Experiment gives GaP (cubic, F-43m) a formation enthalpy of -102 kJ/mol, or -0.529 eV/atom. Calculations on wurtzite GaP with PBE+D3 (remark: doubtful: it includes the strain energy of another functional's geometry) yield a formation energy from the elements of -0.48 eV/atom.